Crystal & Space group & Case & Method & Surface energy [J/m2] \\
\hline
C$_{5}$H$_{6}$N$_{3}$NaO$_{7}$ (101) & No. 11 & Na termination above H$_{2}$N & r2SCAN+rVV10 & 0.20 \\
F$_{6}$SiSn (100) & No. 225 & F termination above SnSiF$_{4}$ & r²SCAN & 0.11 \\
EuPd$_{2}$Si$_{2}$ (103) & No. 139 & Pd termination above Si & r²SCAN & 1.13 \\
MoO$_{6}$Si$_{2}$ (11$\bar{1}$) & No. 15 & O termination above Si & r2SCAN+U & 0.95 \\
Ba$_{2}$CrNbO$_{6}$ (10$\bar{1}$0) & No. 194 & 2 O termination above half a layer of Ba$_{2}$Cr$_{4}$O$_{2}$ and 4 O & r2SCAN+U & 1.28 \\
orpiment (As$_{2}$S$_{3}$) & - & (010) face, S termination above S and As & r2SCAN+rVV10 & 0.17 \\
AlF$_{4}$Rb (001) & No. 127 & half a layer of Rb termination above F & r²SCAN & 0.33 \\
In3AlSb4 & P-43m & (210) surface, ending in half a plane of In over Sb & r2SCAN+rVV10 & 0.80 \\
HfN$_{2}$Sc$_{2}$ (10$\bar{1}$1) & No. 166 & Sc termination above N and Hf & r²SCAN & 2.28 \\
GdReB4 & Pbam & (100) surface, ending in B (out of GdReB2) over B, GdReB (out of GdReB2) and B & r²SCAN & 2.67 \\
O$_{4}$PTl$_{3}$ (11$\bar{2}$0) & No. 173 & Tl termination above Tl & r²SCAN & 0.19 \\
B$_{2}$CNi$_{2}$Yb (101) & No. 139 & half a layer of Yb termination above Ni & r²SCAN & 2.14 \\